First-principles data

* YAu8Al2(1 1 0) (C2/m), film thickness 12.1 Å: r2SCAN+D3(BJ)-ATM near-Fermi-level density of states (DOS, window half-width ≈ 0.2 eV) 0.326 states/eV per atom